RPBE predicts that Cl_i in Al2La in Fd-3m (remark: not checked against measurements) has a formation energy relative to that of Cl's most stable site (extreme Al-rich limit, where a native defect costs no energy) of 2.74 eV, a formation energy relative to that of Cl's most stable site (extreme La-rich limit, where a native defect costs no energy) of 1.78 eV and a formation energy relative to that of Cl's most stable site (chemical potentials midway between their two extremes) of 1.59 eV.
DFT (r2SCAN) gives a Ga atom (bonded to 4 O; 3.80 Å from the defect) at an O vacancy (charge +2; the missing O was bonded to 4 Ga; nearest metals Ga at 2.1 Å, Ga at 2.2 Å, Ga at 2.3 Å, Ga at 2.4 Å and Ga at 3.3 Å) in Ga2O3 (amorphous) (remark: such values missed their lab check; a learned potential made the glass) a quadrupole coupling C_Q of ⁷¹Ga of 23.8 MHz and a field-gradient asymmetry η of 0.43.